Computed values

With HSE06, we obtain for SrAgAlSb2 [P3m1] an E$_{form}$ of -0.5 eV per atom. With r2SCAN+rVV10, we obtain for monoclinic Rb$_{2}$MgGeTe$_{4}$ [C2/c] an E$_{form}$ of -0.8 eV per atom.